First-principles data

compound & symmetry & case & functional & remark & initial-state Cd 3d binding-energy shift from the perfect crystal (one atom 1.4 Å from the defect's centre) [eV] & initial-state Te 3d binding-energy shift from the perfect crystal (mean over 2 atoms 3.2 Å from the defect's centre) [eV] & initial-state Cd 3d binding-energy shift from the perfect crystal (one atom 4.0 Å from the defect's centre) [eV] & initial-state Cd 3d binding-energy shift from the perfect crystal (mean over 2 atoms 4.4 Å from the defect's centre) [eV] & initial-state Te 3d binding-energy shift from the perfect crystal (mean over 2 atoms 4.7 Å from the defect's centre) [eV] & initial-state Cd 3d binding-energy shift from the perfect crystal (mean over 2 atoms 4.9 Å from the defect's centre) [eV] \\
\hline
zinc-blende CdTe & F-43m & vacancy of Te next to a vacancy of Te, charge +2 & r2SCAN meta-GGA & such values missed their lab check, which had only other elements & 0.18 & 0.27 & 0.22 & 0.85 & 0.76 & 0.91 \\